Computed values

single Ag atom adsorbed at the B step edge (triangular microfacet) of Al(111) / RPBE / ΔE(terrace → step foot): -0.542 eV
single Co adatom at a close-packed step of Mo(110) / RPBE (remark: functionals disagree on its spin) / ΔE(terrace → step foot): -0.357 eV
Mg monomer at an A step (square microfacet) on Pd(111) / r²SCAN+rVV10 (remark: the slab's magnetism may be an artefact) / ΔE(terrace → step foot): -0.818 eV
a single Sb adatom at a B step (with a triangular microfacet) of Ru(0001) / RPBE / ΔE(terrace → step foot): -0.493 eV
a single Ti adatom at an A step (with a square microfacet) of Cu(111) / RPBE (remark: the adatom is metastable, as it's lower once it enters or rearranges the surface) / ΔE(terrace → step foot): -0.719 eV
Cr monomer at an A step (square microfacet) on Au(111) / PBEsol / ΔE(terrace → step foot): -0.861 eV
a single Cu adatom at a B step (with a triangular microfacet) of Mg(0001) / r²SCAN+rVV10 (remark: the adatom is metastable, as it's lower once it enters or rearranges the surface) / ΔE(terrace → step foot): -0.802 eV
single Ag atom adsorbed at the B step edge (triangular microfacet) of Rh(111) / r²SCAN+rVV10 (remark: the slab's magnetism may be an artefact) / ΔE(terrace → step foot): -0.579 eV
Bi monomer at an A step (square microfacet) on Co(0001) / RPBE / ΔE(terrace → step foot): -0.584 eV
single W adatom at a close-packed step of Ir(100) / RPBE (remark: the adatom is metastable, as it's lower once it enters or rearranges the surface) / ΔE(terrace → step foot): -0.209 eV
single Hf atom adsorbed at the B step edge (triangular microfacet) of Pt(111) / PBEsol (remark: the adatom is metastable, as it's lower once it enters or rearranges the surface) / ΔE(terrace → step foot): -1.233 eV
single Al adatom at a close-packed step of W(110) / RPBE / ΔE(terrace → step foot): -0.664 eV
single Ti adatom at a close-packed step of Ag(100) / r²SCAN+rVV10 (remark: the adatom is metastable, as it's lower once it enters or rearranges the surface) / ΔE(terrace → step foot): -0.477 eV